DFT results

optB88-vdW predicts that LiTaOsSn (F-43m, #216) (remark: without LO-TO splitting) has a highest zone-center phonon frequency of 398 cm-1. PET-OMat-S (machine-learned potential) gives NiIn4 (Im-3m, #229) (remark: without LO-TO splitting) a highest zone-center phonon frequency of 194 cm-1.